DFT results

Formula & Space group & Case & Theory & Remark & Result \\
\hline
MgLa$_2$Zn$_3$In$_4$ & C222, #21 & $\mathrm{Ag_{In}}$ defect (site 2 of 3), 1 out of 12 & r2SCAN & - & average DOS within approximately ±0.4 eV of the Fermi level 0.349 states/eV per atom \\
Rb$_2$OsCl$_4$Br$_2$(101) surface & I4/mmm, #139 & 11.6-Å-thick slab & LDA & - & average DOS within approximately ±0.2 eV of the Fermi level 0.678 states/eV per atom; degree of spin polarisation around E$_F$ -98.26 %; largest atomic spin magnetic moment 1.406 Bohr magnetons \\
Sn$_4$S$_6$SeTe & Cm, #8 & $\mathrm{Sb_{Sn}}$ defect (next to 5 S and 1 Te), 1 out of 8 & PBEsol & - & substitutional energy 0.73 eV \\
iron trigallide & P4$_2$/mnm, #136 & $\mathrm{Hf_{Ga}}$ defect (2-fold site), 1 out of 24 & MS-PBEl & - & total magnetization of the cell 0.999 Bohr magnetons; largest atomic spin magnetic moment 0.343 Bohr magnetons \\
mitrofanovite Pt$_3$Te$_4$ & R$\bar{3}$m, #166 & $\mathrm{N_{Te}}$ defect (site 2 of 2), 1 out of 16 & optB88-vdW & - & average DOS within approximately ±0.4 eV of the Fermi level 0.393 states/eV per atom \\
Al7P4As3 & R3 & S substituting for P (site 2 of 2), 1 in 12 & r2SCAN+SOC & - & calculated largest energy gap near the Fermi level 1.804 eV; calculated energy gap between occupied and unoccupied states 0.000 eV \\
Ag$_5$Cu$_3$(100) surface & C2/m, #12 & 13.5-Å-thick slab & PBEsol & - & workfunction 4.42 eV \\
V3W3Ge2 & R32 & - & PET-OMat-S (machine-learned potential) & - & volume per atom 14.5 A^3/atom \\
AgBa$_{2}$LiPd$_{2}$Zn$_{2}$ & Pm & - & PET-OMat-S (machine-learned potential) & - & mixing enthalpy with respect to R3m BaPdAgZn and R3m BaPdLiZn -1.426 meV per atom \\
Sr$_2$CaAs$_2$O$_8$ & R$\bar{3}$m, #166 & - & G0W0+BSE & - & E$_B$ of the lowest-lying direct exciton 0.739 eV; E$_X$ (lowest bright state) 6.400 eV; n at 589 nm including e–h interaction 1.810 \\
HfPd9Zn2 & P4/mmm & In substituting for Zn, 1 in 4 & PET-OMat-S (machine-learned potential) & - & substitutional energy -0.53 eV \\
Y$_5$N(11$\bar{2}$0) surface & R$\bar{3}$m, #166 & 6.9-Å-thick slab & v2-sregTM & - & average DOS within approximately ±0.2 eV of the Fermi level 1.514 states/eV per atom \\
half-Heusler TiNiGe(110) surface & F$\bar{4}$3m, #216 & 11.9-Å-thick slab & r2SCAN & - & average nearest-neighbor distance 2.384 angstrom; extent of the slab's atomic coordinates along the surface normal 9.900 angstrom; minimum nearest-neighbour distance 2.349 angstrom \\
niobium diarsenide & C2/m, #12 & $\mathrm{Ga_{As}}$ defect (8-fold site), 1 out of 24 & HSE06 & - & calculated energy gap between occupied and unoccupied states 0.000 eV \\
Ag2HgSe2 & C2/m & neutral Hg interstitial, 35-atom cell, from the pure elements & LDA & doubtful: it includes the strain energy of another functional's geometry & formation enthalpy 0.19 eV \\
C15 NbCr2 & Fd-3m & Si substituting for Cr, 1 in 16 & OFR2 & doubtful: it includes the strain energy of another functional's geometry & substitutional energy -1.81 eV \\
LaRuZn(10$\bar{1}$0) surface & P$\bar{6}$2m, #189 & 12.0-Å-thick slab & r2SCAN & - & average nearest-neighbor distance 2.657 angstrom; extent of the slab's atomic coordinates along the surface normal 11.15 angstrom; minimum nearest-neighbour distance 2.568 angstrom \\
Hf$_3$Zr$_2$S$_4$Se$_6$ & - & $\mathrm{Bi_{Hf}}$ defect (next to 6 Se) in a sheet, 1 out of 6 & LDA & - & workfunction 6.25 eV \\
K$_3$InBr$_4$ & I4/mmm, #139 & neutral $\mathrm{V_{In}}$ defect, 32-atom supercell & DD-PBE0 & doubtful & calculated largest energy gap near the Fermi level 1.915 eV \\
VTe$_5$ & Cmcm, #63 & atomically thin sheet, 2-layer & PBEsol & doubtful: the k-mesh, or the interpolation on it, may be too coarse & workfunction 4.40 eV \\
BeTlBr$_3$(001) surface & C2/m, #12 & 16.3-Å-thick slab & LDA & - & electron affinity 3.19 eV \\
SrCaSb2O2Se3 & Cm & - & r2SCAN & - & calculated electronic band gap 0.79 eV \\
tungsten & Pm$\bar{3}$n, #223 & $\mathrm{Ag_{W}}$ defect (14-fold site), doped with 6.25% silver & OFR2 & - & average DOS within approximately ±0.4 eV of the Fermi level 0.519 states/eV per atom \\
B20 RuGe & P2$_1$3, #198 & $\mathrm{Cl_{Ge}}$ defect, doped with 12.5% chlorine & HSE06 & - & calculated energy gap between occupied and unoccupied states 0.000 eV; total magnetization of the cell 1 Bohr magnetons; largest atomic spin magnetic moment 0.256 Bohr magnetons \\
W$_6$Mo & I4/mmm, #139 & - & EAM (force field) & - & Hill-averaged shear modulus G$_H$ 152.1 GPa; Hill-averaged Young's modulus 390.2 GPa; single-crystal elastic constant C11 501.7 GPa; single-crystal elastic constant C12 197.7 GPa; single-crystal elastic constant C13 198.1 GPa; single-crystal elastic constant C33 502.8 GPa \\
La$_3$Rh$_2$PtSn$_3$(10$\bar{1}$0) surface & P$\bar{6}$2m, #189 & 19.4-Å-thick slab & HSE06 & - & workfunction 2.69 eV \\
CaRuCoSi$_2$(100) surface & I$\bar{4}$m2, #119 & 10.0-Å-thick slab & WC & - & workfunction 3.89 eV \\
TaNbCl$_6$Br$_2$ & C2, #5 & - & rev-vdW-DF2 & - & volume per atom 25.5 A^3/atom \\
CdZn6S7 & R3m & - & HSE06 & - & calculated largest energy gap near the Fermi level 2.774 eV; calculated energy gap between occupied and unoccupied states 2.774 eV \\
Sn$_3$S$_5$Se & - & $\mathrm{Bi_{S}}$ defect (site 2 of 2) in a sheet, 1 out of 20 & r2SCAN & - & substitutional energy 2.46 eV \\
TiAuZnGa & P$\bar{1}$, #2 & - & LDA & - & calculated electronic band gap 0.00 eV \\
AsP & P3m1, #156 & neutral $\mathrm{V_{P}}$ defect, 36-atom supercell & rVV10 & - & average outward breathing displacement of the defect's nearest neighbours 0.027 angstrom; largest atomic shift in the host crystal 0.092 angstrom \\